## H$_{2}$O adsorbed on amorphous SiO$_{2}$ (OSiMe3: 2.1 nm⁻², OH: 2.1 nm⁻²), intact molecule, surface coverage 0.69 nm^-2
RPBE-D3//r2SCAN+rVV10 results
remark: not checked against measurements; distant slab atoms move, so it may depend on the cell's size; one small patch, and a learned potential made the glass; the surface is metastable, as it has a lower form
electronic adsorption energy ΔE$_{ads}$, exothermic negative: -0.49 eV

## GaMe3 adsorbed on Ru(0001), with a quarter layer of O in hcp hollows (2×2), coverage 0.99 per nm², intact
vdW-DF2 results
remark: not checked against measurements; at best metastable, as a reacted form is lower in r2SCAN+rVV10
electronic adsorption energy ΔE$_{ads}$, exothermic negative: -0.79 eV

## BF3 adsorbed on β-Si3N4(0001) with 6.0 OH and 6.0 NH per nm², coverage 0.67 per nm², intact
HSE06-D3//r2SCAN+rVV10 results
remark: not checked against measurements; the surface is metastable, as it has a lower form; a bond of the surface opens
electronic adsorption energy ΔE$_{ads}$, exothermic negative: -0.76 eV

## SiH3(NiPr2) adsorbed on fluorinated wurtzite ZnO(10-10), with 11.9 F per nm², coverage 0.75 per nm², intact
rev-vdW-DF2//r2SCAN+rVV10 results
remark: not checked against measurements; the surface is metastable, as it has a lower form; a bond of the surface opens
electronic adsorption energy ΔE$_{ads}$, exothermic negative: -1.18 eV

## Si(nPr)(OMe)3 adsorbed on hydroxylated monoclinic HfO2(-111), with 2.3 terminal OH and 2.3 bridging OH per nm², intact molecule, surface coverage 0.76 nm^-2
rev-vdW-DF2//r2SCAN+rVV10 results
remark: not checked against measurements
electronic adsorption energy ΔE$_{ads}$, exothermic negative: -1.86 eV

## H$_{2}$O on Al-terminated Al$_{3}$Ta(110)
r2SCAN+rVV10//rev-vdW-DF2 results
remark: the same calculation in rev-vdW-DF2 missed its lab check
adsorbate binding energy (negative = attractive): -0.64 eV

## CpH adsorbed on Al-terminated γ-TiAl(110)
optB88-vdW//rev-vdW-DF2 results
remark: the same calculation in rev-vdW-DF2 missed its lab check
adsorbate binding energy (negative = attractive): -0.69 eV
formation energy referenced to gas-phase CH$_{4}$ and H$_{2}$: 5.29 eV

## O$_{3}$ adsorbed on germanium (100)-(2×1) with one OH and one H on every dimer, the OH groups lined up on the same side of the row, intact molecule, surface coverage 0.78 nm^-2
rev-vdW-DF2//r2SCAN+rVV10 results
remark: not checked against measurements; at best metastable, as a reacted form is lower in r2SCAN+rVV10; a bond of the surface opens
electronic adsorption energy ΔE$_{ads}$, exothermic negative: -1.30 eV

## O$_{2}$(ads) on bare α-phase Al$_{2}$O$_{3}$(0001), intact molecule, surface coverage 0.73 nm^-2
r2SCAN+rVV10 results
remark: not checked against measurements
electronic adsorption energy ΔE$_{ads}$, exothermic negative: -0.32 eV

## HNMe2 adsorbed on bare β-Ga2O3(010), intact molecule, surface coverage 0.73 nm^-2
r2SCAN+rVV10 results
remark: the surface is metastable, as it has a lower form
electronic adsorption energy ΔE$_{ads}$, exothermic negative: -2.33 eV

## SiF4 adsorbed on Si-terminated C49-TiSi2(021) (axes a < c < b)
RPBE//rev-vdW-DF2 results
remark: the same calculation in rev-vdW-DF2 missed its lab check
adsorbate binding energy (negative = attractive): 0.06 eV
formation energy referenced to gas-phase HF, SiH$_{4}$ and H$_{2}$: -4.57 eV

## Hf(OEt)4 adsorbed on hydroxylated monoclinic ZrO2(-111), with 4.5 bridging OH per nm², intact molecule, surface coverage 0.56 nm^-2
rev-vdW-DF2//r2SCAN+rVV10 results
remark: not checked against measurements; counts from the monomer, though the vapour can be largely dimers; a bond of the surface opens
electronic adsorption energy ΔE$_{ads}$, exothermic negative: -3.64 eV

## HCl on InP(100) (2×2) with P dimers each bearing a single H, intact molecule, surface coverage 0.72 nm^-2
HSE06-D3//r2SCAN+rVV10 results
remark: not checked against measurements
electronic adsorption energy ΔE$_{ads}$, exothermic negative: -0.44 eV

## butanal adsorbed on bare α-MoO3(010), coverage 0.77 per nm², intact
RPBE-D3//r2SCAN+rVV10 results
electronic adsorption energy ΔE$_{ads}$, exothermic negative: -0.34 eV

## AlCl3 adsorbed on Si(100)-(2×1), with one NH2 and one H on each dimer, and every NH2 on the same side of the row, coverage 0.85 per nm², intact
r2SCAN+rVV10 results
remark: not checked against measurements; counts from the monomer, though the vapour can be largely dimers
electronic adsorption energy ΔE$_{ads}$, exothermic negative: -2.11 eV

## MeCHO adsorbed on bare RuO2(110), intact molecule, surface coverage 0.85 nm^-2
rev-vdW-DF2 results
remark: the same calculation in r2SCAN+rVV10 missed its lab check
electronic adsorption energy ΔE$_{ads}$, exothermic negative: -1.55 eV

## BF3 adsorbed on bare bixbyite Y2O3(111), coverage 0.52 per nm², intact
HSE06-D3//r2SCAN+rVV10 results
remark: not checked against measurements
electronic adsorption energy ΔE$_{ads}$, exothermic negative: -2.93 eV

## adsorbed N$_{2}$H$_{4}$ on Rh(211)
rev-vdW-DF2 results
remark: this method missed its lab check
adsorbate binding energy (negative = attractive): -1.78 eV
formation energy referenced to gas-phase NH$_{3}$ and H$_{2}$: 0.11 eV

## SiH2(NMe2)2 adsorbed on bare anatase TiO2(101), coverage 0.86 per nm², intact
HSE06-D3//r2SCAN+rVV10 results
remark: not checked against measurements; partly dissociated, with a bond stretched by over 18%
electronic adsorption energy ΔE$_{ads}$, exothermic negative: -1.74 eV

## NH$_{3}$ on the bare nickel (100) surface, intact molecule, surface coverage 1.04 nm^-2
r2SCAN+rVV10 results
remark: this method missed its lab check
electronic adsorption energy ΔE$_{ads}$, exothermic negative: -1.27 eV

## HfCl$_{4}$ adsorbate on 4H-SiC(0001) with a complete Si–OH termination layer, intact molecule, surface coverage 1.02 nm^-2
RPA+rSE@PBEsol//r2SCAN+rVV10 results
remark: not checked against measurements; an idealized termination
electronic adsorption energy ΔE$_{ads}$, exothermic negative: -0.39 eV

## SiCl$_{2}$F$_{2}$ on Si-terminated Mo$_{3}$Si(110)
rev-vdW-DF2 results
remark: this method missed its lab check
adsorbate binding energy (negative = attractive): -0.35 eV
reaction energy of formation from gaseous HF, SiH$_{4}$, HCl and H$_{2}$: -4.48 eV

## adsorbed BHI2 on Cu(111)
rev-vdW-DF2 results
remark: this method missed its lab check; some starts fell apart, so it may be short-lived
adsorbate binding energy (negative = attractive): -0.64 eV
formation energy referenced to gas-phase HI, BH$_{3}$ and H$_{2}$: -1.91 eV

## ZnMe2 adsorbed on bare TiN(100), intact molecule, surface coverage 0.86 nm^-2
r2SCAN+rVV10 results
remark: this method missed its lab check
electronic adsorption energy ΔE$_{ads}$, exothermic negative: -1.08 eV

## SiMe3(NMe2) adsorbed on a free monolayer of h-BN, intact molecule, surface coverage 0.74 nm^-2
RPBE-D3//r2SCAN+rVV10 results
remark: not checked against measurements
electronic adsorption energy ΔE$_{ads}$, exothermic negative: -0.50 eV

## C$_{2}$H$_{4}$ adsorbed on Ni-terminated δ-Ni$_{2}$Si(100) (axes b < a < c)
rev-vdW-DF2 results
remark: this method missed its lab check
adsorbate binding energy (negative = attractive): -1.36 eV
formation energy referenced to gas-phase CH$_{4}$ and H$_{2}$: 1.00 eV

## pyridine (C5H5N) on the clean (111) surface of iridium, intact molecule, surface coverage 0.98 nm^-2
vdW-DF2 results
remark: the same calculation in r2SCAN+rVV10 missed its lab check
electronic adsorption energy ΔE$_{ads}$, exothermic negative: -0.20 eV

## O$_{3}$ adsorbate on hydroxylated rutile SnO$_{2}$(110) with surface densities of 4.7 nm⁻² terminal OH and 4.7 nm⁻² bridging OH, intact molecule, surface coverage 0.78 nm^-2
HSE06-D3//r2SCAN+rVV10 results
remark: not checked against measurements; depends on the slab's thickness
electronic adsorption energy ΔE$_{ads}$, exothermic negative: -0.20 eV

## aniline adsorbed on a free monolayer of WSe2, intact molecule, surface coverage 0.66 nm^-2
rev-vdW-DF2//r2SCAN+rVV10 results
remark: not checked against measurements
electronic adsorption energy ΔE$_{ads}$, exothermic negative: -0.56 eV

## AlMe3 adsorbed on AlN(10-10), with one NH2 on each top Al and one H on each top N, coverage 1.08 per nm², intact
HSE06-D3//r2SCAN+rVV10 results
remark: not checked against measurements; counts from the monomer, though the vapour can be largely dimers
electronic adsorption energy ΔE$_{ads}$, exothermic negative: -1.53 eV

## SiH$_{4}$ on unpassivated In$_{0.5}$Ga$_{0.5}$As(110), intact molecule, surface coverage 0.69 nm^-2
ωB97M-V//r2SCAN+rVV10 results
remark: the same calculation in r2SCAN+rVV10 missed its lab check; the alloy is an ordered stand-in
electronic adsorption energy ΔE$_{ads}$, exothermic negative: -0.40 eV

## hexafluorobutadiene adsorbed on bare CoSi2(111), ending in a Si-Co-Si trilayer, coverage 0.91 per nm², intact
vdW-DF2 results
remark: not checked against measurements; at best metastable, as a reacted form is lower in r2SCAN+rVV10
electronic adsorption energy ΔE$_{ads}$, exothermic negative: -1.14 eV